DFT results

gaseous SePh2 (name: diphenylselenium) was studied in ωB97X-D3(BJ), where its net Hirshfeld charge on the Se atom equals 0.04 e and its Hirshfeld charge on each phenyl ligand equals -0.02 e.